SiH3(NiPr2) on Ru(0001) bearing a (2×2) quarter layer of O at hcp sites, coverage 0.99 per nm², intact | r2SCAN+rVV10 (remark: at best metastable, as a reacted form is lower in r2SCAN+rVV10) | deformation energy of the surface: 0.04 eV | deformation energy of the adsorbate: 0.26 eV | interaction energy of the deformed adsorbate and surface: -1.88 eV | nonlocal dispersion term of the adsorption energy: -0.62 eV
bare anatase TiO2(101), ordered monolayer of the thiol C12H26S (R-SH → RS* + H*, R = dodecyl, H* on a surface anion) | r2SCAN+rVV10 on rev-vdW-DF2 geometries (remark: this kind of calculation missed its lab check; at one density or more, protons moved, so the layer isn't quite the equation's product) | packing density with the lowest energy per molecule (out of 2.58, 3.45 and 5.17): 2.58 molecules/nm²
c-In2O3, H_i center, charge +1, C1 symmetry, local vibrational mode: the 3rd highest of 4, a bend or wag of H across its bond to O | PBEsol at r2SCAN's lattice | harmonic wavenumber: 896 cm-1
the gas-phase dissociative ionization e⁻ + IF2 → IF⁺ + F + 2 e⁻ | B2GP-PLYP-D3(BJ)//ωB97X-D3(BJ) (remark: not checked against measurements) | thermochemical threshold energy at 0 K: 12.43 eV
gaseous GeMeI2, name: diiodo(methyl)germanium | ωB97X-D3(BJ) | zero-point energy: 1.040 eV | lowest harmonic wavenumber: 68 cm-1 | highest harmonic wavenumber: 3182 cm-1
an isolated pair of neutral F and Cd atoms, lowest electronic state found, relative to the separate atoms | scalar-relativistic LDA (remark: not checked against measurements) | interaction energy (1.8 Å apart): -3.062 eV
bare Cu(111) slab, reaction Hf(OtBu)4 → Hf(OtBu)3* + OtBu* (Hf(OtBu)4 = tetrakis(tert-butoxo)hafnium) at a full inhibitor layer of 3-hexyne (bound by hexyne → C6H9* + ½ H2; 2.7 per nm²), 1.48 nm² cell | rev-vdW-DF2//r2SCAN+rVV10 (remark: not checked against measurements; a higher saddle may lie on the way; an unconfirmed saddle) | transition-state energy (relative to the separated reactants): 2.92 eV | activation barrier (from the adsorbed state): 3.82 eV | shift of the transition-state energy by the inhibitor (inhibited less uninhibited surface, each at its best site): 3.27 eV
TaIrSi in Pnma, r2SCAN structure, axes b < a < c | DFT-HSE06 | ballistic conductance per area (across the (111) plane): 0.162 ×10¹⁵ S/m²
zircon-type HfSiO4, P_Si-v_Si pair, in its lowest form at each charge | DD-r2SCAN (remark: not checked against measurements) | relaxation volume (charge 0): 1.2 Å³
near-interface As dangling bond back-bonded to one Al, one Ga and one In in Al2O3/As-terminated In0.5Ga0.5As(001), 1.0 Å into the In0.5Ga0.5As from interface 2, the lower As-terminated (001) face of In0.5Ga0.5As against Al2O3, total charge 0, reaction: As-H + H′2 → As-H′ + HH′ | DFT-r2SCAN (remark: one path at one site in one model; an end point may not be fully relaxed; more than one step, with one saddle converged; only H's modes are counted; not checked against measurements) | zero-point correction to the forward barrier (with hydrogen): -0.098 eV | zero-point correction to the forward barrier (with deuterium): -0.069 eV | zero-point correction to the reverse barrier (with hydrogen): -0.098 eV | zero-point correction to the reverse barrier (with deuterium): -0.069 eV | zero-point correction to the reaction energy (with hydrogen): 0.000 eV | zero-point correction to the reaction energy (with deuterium): 0.000 eV
InGaZnO4 in P2/m, vacancy of O next to a vacancy of O, Ga and Zn ordered in rows, charge +2, on the O site with 1 Zn at 1.98 Å and 3 In at 2.15 to 2.17 Å, atom: In with 4 O at 2.16 to 2.30 Å, 2.0 Å from the defect | DFT-r2SCAN (remark: the vacancy's electrons may be shared out unevenly) | Bader charge of In (ground state): 1.35 e | change in the Bader charge of In (from the perfect crystal): -0.59 e
α-Al2O3 (0001) (hydroxylated, bridging OH: 15.3 nm⁻²), surface O atom (bonded to H and Al, and to Mo of the adsorbate; donating 2 H bonds to O; 0.7 Å above the adsorbate-free surface's top heavy atom) beside intact adsorbed MoOCl4, coverage 0.73 per nm² | r2SCAN on r2SCAN+rVV10 geometries (remark: a bond of the surface opens; less sure, as electrons probably drifted into a level that the hole pulls down) | Bader charge of O (with the core hole, counting its charge): -0.87 e
NH3 on Mo(110) with 7.1 preadsorbed F atoms per nm², 1.12 nm² cell | optB88-vdW//rev-vdW-DF2 (remark: the same calculation in rev-vdW-DF2 missed its lab check on clean surfaces) | adsorption energy (negative if bound): -1.12 eV | change in adsorption energy from the clean surface (positive if weaker): 0.00 eV
fluorinated monoclinic HfO2(-111) surface at a F coverage of 18.3 nm⁻², reaction Hf* + 4 F* + 3 CH3COOH(g) → Hf vacancy + HfF(CH3COO)3(g) + 3 HF(g) at a top Hf atom (originally bonded to already come out onto the surface, 6.3 Å from its site, and has 6 F), in a rebuilt form of the surface, 1.31 nm² cell | HSE06-D3(BJ)//r2SCAN+rVV10 (remark: r2SCAN+rVV10 missed its lab check on which materials etch; the surface has many rebuilt forms, and lower ones may exist; the surface is metastable, as it has a lower form) | overall reaction energy per atom removed: 2.81 eV
the gas-phase reaction B(OiPr)3 → BH(OiPr)2 + Me2CO | transition-state theory on PBE0-D3(BJ) (remark: not checked against measurements) | log10 of the high-pressure rate constant in s⁻¹ (200 °C): -15.9 | log10 of the high-pressure rate constant in s⁻¹ (300 °C): -10.6 | log10 of the high-pressure rate constant in s⁻¹ (400 °C): -6.9
zinc blende GaN with Mg on 16.7% of the cation sites and Si on 16.7% of the cation sites, stress-free, one quasi-random Ga32Mg8Si8N48 cell | HSE06 on r2SCAN+rVV10 geometries (remark: not checked against measurements) | energy relative to the wurtzite phase: 2.5 meV per formula unit
individual Ir ad-atom on Ir(111) whose topmost layer has one in four atoms replaced by Ti | DFT-PBEsol (remark: not checked against measurements; the added element's arrangement is assumed) | hopping diffusion barrier in the easiest direction: 0.428 eV
the gas-phase dissociation AsO(OH)2 → AsO(OH) + OH | CCSD(T)//ωB97X-D3(BJ) (remark: not checked against measurements) | bond dissociation energy at 0 K: 1.50 eV
InPdLu in P-62m | LAK (remark: not checked against measurements) | ballistic conductance per area (across the (0001) plane): 0.627 ×10¹⁵ S/m² | ballistic conductance per area (across the (10-10) plane): 0.338 ×10¹⁵ S/m² | ballistic conductance per area (across the (11-20) plane): 0.348 ×10¹⁵ S/m² | ballistic conductance per area (across the (10-11) plane): 0.610 ×10¹⁵ S/m² | ballistic conductance per area (mean over all planes): 0.484 ×10¹⁵ S/m²
gas-phase reaction AsCl2(OEt) → AsCl2 + OEt | a collision-limit estimate on ωB97M-V//PBE0-D3(BJ) (remark: not checked against measurements) | log10 of an upper bound on the high-pressure rate constant in s⁻¹ (200 °C): -13.7 | log10 of an upper bound on the high-pressure rate constant in s⁻¹ (300 °C): -7.9 | log10 of an upper bound on the high-pressure rate constant in s⁻¹ (400 °C): -3.8
vapor-phase ligand metathesis of WO2Cl2 with AlH3 giving WH(O)2Cl and AlH2Cl | ωB97X-D3(BJ) | transition-state entropy at 298 K and 1 bar (relative to the separated reactants, singlet path, step 2 of 2): -153.2 J/(mol K) | zero-point contribution to the transition-state enthalpy (relative to the separated reactants, singlet path, step 2 of 2): 12.9 kJ/mol
SiO2:N on Si(110), Si dangling bond (backed by three Si, a centre of the Pb family) near the interface, 0.8 Å into the Si from interface 1 | DFT-HSE06 (remark: one site in one model; this method missed its lab check) | isotropic Si-29 hyperfine coupling of the atom with the most spin (charge state 0): -258.7 MHz
gaseous NbEtF4 | PBE0-D3(BJ) | Nb-C distance (centre to ligand): 2.130 Å | shortest Nb-F distance (centre to ligand): 1.841 Å | longest Nb-F distance (centre to ligand): 1.871 Å | intrinsic atomic orbital charge on the central Nb: 2.02 e | Bader charge on the central Nb: 2.85 e
gamma-brass Zn11Co2 | r2SCAN+rVV10//rev-vdW-DF2 (remark: only collinear orders in a small cell were searched) | net magnetic moment per formula unit: 1.38 μB | largest atomic moment: 0.84 μB
amorphous SiO2 surface bearing 4.1 OH groups per nm², full inhibitor layer of trimethoxy(phenyl)silane (bound by SiPh(OMe)3 + H* → SiC8H11O2* + CH4O), 1.45 nm² cell, 2.1 molecules per nm² | rev-vdW-DF2//r2SCAN+rVV10 (remark: r2SCAN+rVV10 missed its lab check on layers' densities and losses; one patch of a glass that a learned potential made; the slab has a lower form; this layer may not form) | mean reaction energy per molecule: -0.69 eV | reaction energy of putting back the most weakly held molecule: -0.89 eV
AlWB in Cmcm, (010) top surface, current along [001], single crystal with fully diffuse surfaces | r2SCAN + a Boltzmann size-effect model (remark: not checked against measurements; its bulk resistivity comes from a calculation that missed its lab check) | square-wire resistivity at 295 K (5 nm wide): 65.3 μΩ cm | square-wire resistivity at 295 K (10 nm wide): 43.8 μΩ cm | square-wire resistivity at 295 K (20 nm wide): 32.3 μΩ cm
surface reaction cyclo[CH2CH2CH2CHCH2CH2CHCH](ads) → cod(ads) + H(ads) on Rh(111), cod: 1,5-cyclooctadiene | optB88-vdW//rev-vdW-DF2 (remark: not checked against measurements) | reaction energy (each species adsorbed separately): -0.21 eV
SiGe (space group F-43m) doped with 8.7×10²⁰ cm⁻³ B occupying 3.7% of the Ge sublattice, ordered alloy, periodic array of neutral dopants, at the undoped r2SCAN lattice, no spin-orbit coupling | HSE06 on r2SCAN geometries (remark: not checked against measurements) | Fermi level below the valence band edge (undoped host with as many holes in jellium): 0.334 eV
gas-phase reaction Al(CH3CH(CH2)CH3)2(CH3O) → Al(CH3CH(CH2)CH3)(CH3CHCH2)(CH3O) + CH3 | rev-vdW-DF2//PBE0-D3(BJ) (remark: not checked against measurements) | reaction enthalpy at 298 K: 312.1 kJ/mol
amorphous WO3 with an OH density of 4.1 nm⁻², as a model of native W oxide, full inhibitor layer of butanethiol (bound by BuSH + OH* → C4H9S* + H2O), 1.46 nm² cell, 4.1 molecules per nm² | r2SCAN+rVV10 (remark: one patch of a glass that a learned potential made; the full layer is unfavourable at 200 °C and 100 Pa; this layer may not form) | mean length of the S-W bonds to the surface: 2.42 Å | mean Bader charge of a molecule's largest adsorbed fragment: -0.25 e | change in the cell's dipole moment from the uninhibited surface (positive if its positive end points outward): 1.02 e Å
reaction SiClI3* → SiClI2* + I* on Si-terminated ZrSi2(021) (axes c < a < b) | harmonic transition-state theory on RPBE//rev-vdW-DF2 (remark: the path may rise further; only an estimate, as no saddle converged; the reactant is unbound in this method, so this means little) | log10 of the forward rate constant in s⁻¹ (200 °C): 13.0 | log10 of the forward rate constant in s⁻¹ (300 °C): 13.1 | log10 of the forward rate constant in s⁻¹ (400 °C): 13.1
Ge(001)-(2×1):Cl surface, apart from the reacting sites, reaction Si3H8(g) → Si2H5* + SiH3* (dissociative adsorption) at the two atoms of one dimer (bare Ge and bare Ge), 2.56 nm² cell | HSE06-D3(BJ)//r2SCAN+rVV10 with a ωB97M-V cluster correction (remark: not checked against measurements; one fragment hasn't reached its own site; other bonds change too) | reaction energy (from the separated reactants to the product): -0.90 eV